{"formula": "γ-InSe (R3m) with Si on 3.12% of the In sites (5.3×10²⁰ cm⁻³)", "case": "bulk layered crystal, periodic array of neutral dopants, site beside 3 Se and 1 In (in its layer's upper half, along z), at the undoped r2SCAN+rVV10 lattice, site symmetry 3m, no spin-orbit coupling", "xc": "HSE06 on r2SCAN+rVV10 geometries", "remark": "not checked against measurements; another form is close in energy, and other methods may prefer it", "Fermi energy measured from the bottom of the conduction band for rigid filling of the undoped host bands with as many electrons [eV]": 0.804, "rigid-band density of states at the Fermi level of the undoped host at the same electron concentration [per eV per cm³]": 4.6e+21}